Computed values

When Mn2GaC MAX phase [P63/mmc, no. 194] is calculated with r2SCAN, the single-crystal elastic constant C11 is 292 GPa, the single-crystal elastic constant C12 is 75.7 GPa, the single-crystal elastic constant C13 is 113 GPa, the single-crystal elastic constant C33 is 301 GPa and the single-crystal elastic constant C44 is 92.6 GPa.
When Ba2Sc2O5 [Pnma] is calculated with r2SCAN, the single-crystal elastic constant C11 is 183 GPa, the single-crystal elastic constant C12 is 79.3 GPa, the single-crystal elastic constant C13 is 56.5 GPa, the single-crystal elastic constant C22 is 158 GPa, the single-crystal elastic constant C23 is 89.7 GPa and the single-crystal elastic constant C33 is 177 GPa.
We ran r2SCAN+rVV10 on C7H3KN2O6 [C2/c, no. 15] and found that its single-crystal elastic constant C44 is 8.0 GPa, its single-crystal elastic constant C55 is 5.9 GPa, its single-crystal elastic constant C66 is 2.1 GPa, its single-crystal elastic constant C15 is -0.5 GPa, its single-crystal elastic constant C25 is 2.3 GPa and its single-crystal elastic constant C35 is -8.9 GPa.
When K2EuWO4(PO4) [Ibca, no. 73] is calculated with r2SCAN, the single-crystal elastic constant C11 is 112 GPa, the single-crystal elastic constant C12 is 33.7 GPa, the single-crystal elastic constant C13 is 20.6 GPa, the single-crystal elastic constant C22 is 125 GPa, the single-crystal elastic constant C23 is 26.6 GPa and the single-crystal elastic constant C33 is 88.7 GPa.